First-principles data

SnSi4C5 [R3m]
functional: DFT (LDA)
electron effective mass m*: 0.35 m0

monoclinic Ga2ScYN4 [Cm]
functional: DFT (r2SCAN)
electron effective mass m*: 0.20 m0

tetragonal ordered Ba0.5Ca0.5SnO3 [P4/mmm]
functional: DFT (r2SCAN)
electron effective mass m*: 0.22 m0

SnHfO4 [P-421m], -3% uniaxial strain along [110]
functional: DFT (r2SCAN)
electron effective mass m*: 0.45 m0

rhombohedral KNbO3 [R3m], -1% biaxial strain in the (0001) plane
functional: DFT (LDA)
electron effective mass m*: 0.50 m0

monoclinic ZnCd6SeTe6 [Cm]
functional: DFT-PBEsol
electron effective mass m*: 0.05 m0

Ge5SiN8 [F-43m], +1.5% uniaxial strain along [111]
functional: DFT-PBEsol
electron effective mass m*: 0.38 m0

tetragonal SnHfPb2O6 [P4/mmm]
functional: DFT-PBEsol
electron effective mass m*: 0.28 m0

GeSe, nanosheet
functional: WC
remark: doubtful
electron effective mass m*: 0.12 m0

Cd5ZnSSe5 [Cm], +1.2% uniaxial strain along [010]
functional: DFT (r2SCAN)
electron effective mass m*: 0.11 m0

monoclinic CdGeSi2O7 [C2]
functional: revPBE
electron effective mass m*: 0.36 m0

monoclinic AlAuCl4 [C2/m]
functional: DFT (LDA)
electron effective mass m*: 0.49 m0

Mg4CI4 [I4/mmm]
functional: DFT-PBEsol
remark: doubtful: the gap is so narrow that the bands may be inverted
electron effective mass m*: 0.08 m0

trigonal WTeMoO9 [P3m1]
functional: DFT-PBEsol
electron effective mass m*: 0.59 m0

orthorhombic ordered Mg0.25Cd0.375Hg0.375S [P222], on the lattice of Mg2Cd3Hg3Se8
functional: DFT (r2SCAN)
electron effective mass m*: 0.13 m0

Bi4Se3Te3 [Pm], +1.5% biaxial strain in the (001) plane, other dimensions held
functional: PBE+D3
remark: doubtful: the k-points may have missed a band edge, or a crossing of bands
electron effective mass m*: 0.13 m0

rhombohedral InGaO3 [R3c], +1.5% biaxial strain in the (0001) plane
functional: DFT-PBE
electron effective mass m*: 0.15 m0

tetragonal CdPbF4 [P4/mmm]
functional: DFT-PBEsol
electron effective mass m*: 0.48 m0

GaAl3P3As [Cm], +1% biaxial strain in the (001) plane
functional: PBEsol+D3(BJ)
electron effective mass m*: 0.36 m0

Ga2AlAs3 [Imm2], -0.8% uniaxial strain along [010]
functional: DFT-PBEsol
electron effective mass m*: 0.04 m0

orthorhombic TiZr2SiO8 [Cmmm]
functional: DFT-PBE
remark: doubtful
electron effective mass m*: 1.57 m0

hexagonal BN [P63/mmc]
functional: GLLB-SC
electron effective mass m*: 0.72 m0

ScZnAlO4 [R3m]
functional: AM05
electron effective mass m*: 0.40 m0

trigonal ordered HfS1.75Se0.25 [P3m1], -2.25% biaxial strain in the (0001) plane, other dimensions held
functional: PBE+D3(BJ)
electron effective mass m*: 0.41 m0